{"formula": "Cs2AgBiBr6", "sg": "Fm-3m", "case": "at 3 GPa", "xc": "DFT-r2SCAN", "a-axis lattice constant [angstrom]": 10.99, "mass density [g/cm^3]": 5.307, "average nearest-neighbour interatomic distance [angstrom]": 2.949, "smallest first-neighbour distance of bromine [angstrom]": 2.703, "longest Br bond length in the first coordination shell [angstrom]": 2.795, "relative change in volume ΔV/V0 [%]": -8.877, "experiment": "Cs2AgBiBr6 (double perovskite, Fm-3m) at ambient pressure: a = 11.271 Å"}